## monoclinic SnCaBa2Se4 [P2/m, #10], Ag-for-Sn substitution, 1 out of 4
GGA-PBEsol results
remark: doubtful
energy of substitution: 1.63 eV

## tetragonal Pd5YMgP2 [P4/mmm, #123], Co-for-Pd substitution (14-fold site), 1 out of 20
MACE-MPA-0 (machine-learned potential) results
energy of substitution: 1.60 eV

## BaPd6Si4 [P-6m2], In substituting for Si (8-fold site), 1 in 12
HSE results
energy of substitution: 0.32 eV

## tetragonal GaZn2CaSi [I-4m2, #119], Pb-for-Ga substitution, 1 out of 5
r2SCAN+SOC results
remark: doubtful: it includes the strain energy of another functional's geometry
energy of substitution: 1.03 eV